Simulation summary

According to HSE06, orthorhombic Na₂SiSe₃ in No. 36 (-0.5% (001) biaxial strain) has an electron effective mass m* of 0.30 m₀.
According to PBEsol, langasite-type SnGa₅La₃O₁₄ (ε_biax = -3% in the (0001) plane, all other strains zero) has an electron effective mass m* of 0.41 m₀.
According to r²SCAN+D3(BJ), PF3 in Ama2 (-1.5% biaxial strain in the (100) plane) has an electron effective mass m* of 2.00 m₀.
According to rev-vdW-DF2, hexagonal GaBN₂ in No. 187 has an electron effective mass m* of 0.60 m₀.